formula & space group & system & method & surface energy [J/m^2] \\
\hline
Ag2ZnSiTe4 & I-4 & (110) surface & r²SCAN & 0.42 \\
Pd13Te3 & Fd-3m & (311) surface & r²SCAN & 1.22 \\
CaPb3Se4 & Cmmm & (010) surface & r²SCAN & 0.28 \\
Ho2Mg & I4/mmm & (110) surface & r2SCAN+rVV10 & 1.16 \\